Computed values

PET-OMAD-S (machine-learned potential) predicts that cubic double perovskite Ba<sub>2</sub>BiTaO<sub>6</sub> has a V/N of 15.8 Å³ per atom.
GGA-PBE gives Nd<sub>2</sub>Ir<sub>2</sub>O<sub>7</sub> (Fd-3m) (ε<sub>biax</sub> = +1.5% in the (001) plane) a density of 9.107 g/cm3, a mean NN distance of 2.102 Å, a shortest bond length from Nd to its first coordination sphere of 2.265 Å, a distance from Nd to its farthest first-shell neighbor of 2.552 Å and an out-of-plane strain ε<sub>⊥</sub> for the (001) orientation of -1.486 %.
WC gives BaNiS<sub>2</sub> (P4/nmm) a DOS within ~0.2 eV of E<sub>F</sub> of 0.479 states/eV per atom.
r²SCAN gives Ba<sub>2</sub>SnTiO<sub>6</sub> (P4/mmm) (at 2 GPa) a unit-cell edge length a of 4.058 Å, a cell parameter along the c axis of 8.084 Å, a density of 6.700 g/cm3, a mean NN distance of 2.164 Å, a shortest bond length from Sn to its first coordination sphere of 2.029 Å and a distance from Sn to its farthest first-shell neighbor of 2.092 Å.